Calculated properties

compound	system	method	remark	result
dehydrated a-SiO2 surface carrying free OH groups (1.4 per nm²) alongside strained, exposed Si atoms	N atom (bonded to 3 C, and to Si of the surface) of intact adsorbed NEt3, adsorbed at a surface density of 0.69 × 10¹⁴ per cm²	r2SCAN on r2SCAN+rVV10 geometries	one small patch, and a learned potential made the glass; the surface is metastable, as it has a lower form	Bader charge of N (ground state) -1.23 e; Bader charge of N (with the core hole, counting its charge) -1.18 e; adsorbate's gain of Bader electrons with the core hole (which overstates the charge transfer) 0.14
amorphous Si3N4 with 4.3 NH2 and 4.3 NH per nm²	surface N atom (bonded to N and 3 Si; 2.5 Å below the adsorbate-free surface's top heavy atom) beside reacted XeF2 (split into Xe (with no bond to the surface) and 2 × F (on Si)), coverage 0.86 per nm²	r2SCAN on r2SCAN+rVV10 geometries	one small patch, and a learned potential made the glass; the surface is metastable, as it has a lower form; other products may be lower	Bader charge of N (ground state) -1.56 e; Bader charge of N (with the core hole, counting its charge) -1.27 e
α-GaN	Sn(Ga)-H(i) associate, q = 0	DFT-r2SCAN	-	Bader charge of N (one atom 2.0 Å from the defect's centre) -1.60 e; Bader charge of N (mean over 2 atoms 2.1 Å from the defect's centre) -1.61 e; Bader charge of Ga (mean over 2 atoms 2.4 Å from the defect's centre) 1.64 e; Bader charge of Ga (mean over 2 atoms 2.8 Å from the defect's centre) 1.61 e; Bader charge of N (mean over 3 atoms 2.9 Å from the defect's centre) -1.60 e; Bader charge of N (one atom 3.0 Å from the defect's centre) -1.60 e
hydroxyl-covered (0001) face of alpha-Al2O3 bearing 15.3 bridged OH groups per square nanometre	N atom (in C12H30HfN3; bonded to 2 C and Hf; one of 3 alike) of the adsorbed product of the step O-H* + Hf(NEt2)4 → O-Hf(NEt2)3* + HNEt2, adsorbed at a surface density of 0.73 × 10¹⁴ per cm²	r2SCAN on r2SCAN+rVV10 geometries	the product may have lower forms	Bader charge of N (ground state) -1.28 e; Bader charge of N (with the core hole, counting its charge) -1.19 e; adsorbate's gain of Bader electrons with the core hole (which overstates the charge transfer) 0.14; range of the initial-state N 1s shifts over the like atoms (highest less lowest) 0.18 eV
AlN(10-10) with one NH2 adsorbed at each top-layer Al site and one H at each top-layer N site	surface N atom (bonded to H and Al, and to Si of the adsorbate; accepting an H bond from N, donating an H bond to N; 0.1 Å above the adsorbate-free surface's top heavy atom) beside the adsorbed product of the step N-H* + SiMe3(NMe2) → N-SiMe3* + HNMe2, adsorbed at a surface density of 1.08 × 10¹⁴ per cm²	r2SCAN on r2SCAN+rVV10 geometries	the product may have lower forms	Bader charge of N (ground state) -1.96 e; Bader charge of N (with the core hole, counting its charge) -1.55 e
hydroxylated monoclinic HfO2(-111) surface (2.3 terminal OH/nm², 2.3 bridging OH/nm²)	N atom (in C12H30HfN3; bonded to 2 C and Hf) of the adsorbed product of the step O-H* + Hf(NEt2)4 → O-Hf(NEt2)3* + HNEt2, adsorbed at a surface density of 0.76 × 10¹⁴ per cm²	r2SCAN on r2SCAN+rVV10 geometries	the product may have lower forms	Bader charge of N (ground state) -1.29 e; Bader charge of N (with the core hole, counting its charge) -1.20 e; adsorbate's gain of Bader electrons with the core hole (which overstates the charge transfer) 0.19
p(2×2) asymmetric-dimer reconstruction of clean Si(100)	N atom (bonded to 2 C, and to Si of the surface) of intact adsorbed pyridine, adsorbed at a surface density of 0.85 × 10¹⁴ per cm²	r2SCAN on r2SCAN+rVV10 geometries	-	Bader charge of N (ground state) -1.55 e